Computed values

optB88-vdW//rev-vdW-DF2 gives Ru(dmbd) adsorbed on Ru(10-15) (dmbd: 2,3-dimethylbutadiene) (remark: the same calculation in rev-vdW-DF2 missed its lab check) a formation energy (against Ru(s), CH4(g) and H2(g)) of 3.27 eV.
rev-vdW-DF2 gives RhCl(CO) on Si-terminated MnP-type RhSi(011), axes b < a < c (remark: this method missed its lab check; some starts fell apart, so it may be short-lived) a formation energy (against Rh(s), CH4(g), H2O(g), HCl(g) and H2(g)) of 0.16 eV.
r²SCAN gives the O-site N dopant in a-In2O3 (site: O, original coordination: 3 In (2.09, 2.14, 2.17 Å), Fermi level: CBM, reference states: ½N2 and ½O2) (remark: a learned potential made the glass; not checked against measurements, and a related check on crystals missed; a single hole may be bound too weakly; one site in one model) a formation energy (charge 0) of 4.36 eV.
optB88-vdW//rev-vdW-DF2 predicts that OSiO adsorbed on Rh(111) (remark: the same calculation in rev-vdW-DF2 missed its lab check) has a formation energy (against H2O(g), SiH4(g) and H2(g)) of -1.39 eV.
RPBE//rev-vdW-DF2 predicts that Si(CH3)2(OC(CH3)(CHC(CH3)(O))) adsorbed on Mo(110) (remark: the same calculation in rev-vdW-DF2 missed its lab check) has a formation energy (against CH4(g), H2O(g), SiH4(g) and H2(g)) of 5.54 eV.
r²SCAN predicts that a single germanium vacancy near the boundary between SiO2 and (001) Si0.75Ge0.25 pseudomorphically strained to silicon (2.1 Å into the Si0.75Ge0.25 from interface 1, at a site bonded to 1 Ge + 3 Si, Fermi level at the VBM of Si0.75Ge0.25, against Ge) (remark: one site in one model; not converged with the cell's size; not checked against measurements) has a formation energy (charge +2) of 2.74 eV.
rev-vdW-DF2 gives atomic O adsorbed on Ir(111) precovered with 5.8 CO per nm² (1.03 nm² cell) (remark: this method missed its lab check on clean surfaces) a formation energy (against H2O(g) and H2(g)) of 0.49 eV and a change in adsorption energy from the clean surface (positive if weaker) of 0.05 eV.
r²SCAN gives interstitial H atom in the vicinity of the a-Hf0.5Zr0.5O2/a-SiO2 interface (0.1 Å inside a-Hf0.5Zr0.5O2 from interface 1, coordinated by 1 O (q = +1) or 1 Hf (q = -1), EF = EV of a-Hf0.5Zr0.5O2, H2 molecule reference) (remark: one site in one model; its depth differs with its charge; not checked against measurements) a formation energy (charge +1) of -2.25 eV.
optB88-vdW//rev-vdW-DF2 predicts that adsorbed CHCHCHC on the silicon-terminated (210) surface of TiSi (indexed with b < c < a) (remark: the same calculation in rev-vdW-DF2 missed its lab check) has a formation energy (against CH4(g) and H2(g)) of 3.99 eV.
RPBE//rev-vdW-DF2 predicts that CH3NC(CH2)N adsorbate on NiSi2(111), Si-terminated (remark: the same calculation in rev-vdW-DF2 missed its lab check) has a formation energy (against CH4(g), NH3(g) and H2(g)) of 4.89 eV.
RPBE//rev-vdW-DF2 gives cyclo[C(CH)CCHCHCH] adsorbed on Pt(111) (remark: the same calculation in rev-vdW-DF2 missed its lab check) a formation energy (against CH4(g) and H2(g)) of 8.65 eV.
HSE06 predicts that O vacancy in amorphous In–Zn–O with a cation ratio In:Zn of 5:1 (mean over 8 sites with 3 In around the O site, Fermi level at the conduction band minimum, against ½O2) (remark: a learned potential made the glass; not checked against measurements) has a formation energy (charge +2) of 2.21 eV.
optB88-vdW//rev-vdW-DF2 gives SiH2Cl on Co/Si-terminated CoSi2(110) (remark: the same calculation in rev-vdW-DF2 missed its lab check) a formation energy (against SiH4(g), HCl(g) and H2(g)) of -1.81 eV.
RPBE//rev-vdW-DF2 gives ScCp2 adsorbed on Al/Sc-terminated Al3Sc(111) (remark: the same calculation in rev-vdW-DF2 missed its lab check) a formation energy (against Sc(s), CH4(g) and H2(g)) of 10.76 eV.
RPBE//rev-vdW-DF2 gives Rh(CH3CH(CH2)CH3) bound to the mixed Al–Rh termination of RhAl(110) (remark: the same calculation in rev-vdW-DF2 missed its lab check) a formation energy (against Rh(s), CH4(g) and H2(g)) of 3.83 eV.
HSE06 predicts that substitutional F at the O site in low-density amorphous InGaZnO4 (ρ = 5.24 g/cm³) (mean across 3 sites, defect anion's nearest neighbours 1 Ga and 1 Zn, Fermi level at Ec, referred to ½F2 and ½O2) (remark: a learned potential made the glass; not checked against measurements) has a formation energy (charge +1) of -0.70 eV.